First-principles data

Within r2SCAN meta-GGA, Sr2Ca2Sb2S [I4/mmm] is found to have a volume of 33.1 Å³ per atom.

Within TASK, MgMnCl6 [P312] (remark: doubtful) is found to have a hole mass (harmonic mean over directions) of 3.540 m_e.

Within SCAN, Si4CSn3 [Pmm2] is found to have a density of states within about 0.2 eV of the Fermi level of 0.118 states/eV per atom.

Sr2Mn4Si3Ge [Amm2] (under 8 GPa pressure) was studied in HSEsol, where its magnetic moment equals 1.30 μB per atom.

Within r2SCAN meta-GGA, VGe2 [Fddd] is found to have a formation energy of -0.09 eV per atom.

TiGeO4 [Cmmm] was studied in SevenNet-0 (machine-learned potential), where its bulk modulus equals 190 GPa.

Within HSE06 hybrid DFT, Ru4Si3Ge [R3] ([1-100] axis strained uniaxially by +2.4%) is found to have a lattice constant c of 8.211 Å, a density of 8.758 g/cm³, a mean distance to the nearest neighbour of 2.384 Å, a shortest distance from Ge to its first shell of neighbours of 2.401 Å, a longest distance from Ge to its first shell of neighbours of 3.009 Å and a mean transverse strain of -0.621 %.

Within MACE-MPA-0 (machine-learned potential), CdHfSi2O7 [C2] (remark: without LO-TO splitting) is found to have a highest zone-center phonon of 1002 cm⁻¹.

Within WC, Ti2V2C3 [R3m] is found to have a density of states within about 0.2 eV of the Fermi level of 0.489 states/eV per atom.

Cu2HgSiSe4 [I-42m] was studied in vdW-DF2, where its volume equals 25.8 Å³ per atom.

MnCoSn2 [P6/mmm] (120° magnetically ordered state) was studied in GGA-PBEsol, where its largest spin moment on one atom equals 2.191 μB and its density of states within about 0.4 eV of the Fermi level equals 0.922 states/eV per atom.

Re3Se2Te4 [P-6m2] was studied in HSE06 hybrid DFT, where its density of states within about 0.2 eV of the Fermi level equals 0.320 states/eV per atom, its spin polarisation near the Fermi level equals 77.66 % and its largest spin moment on one atom equals 1.072 μB.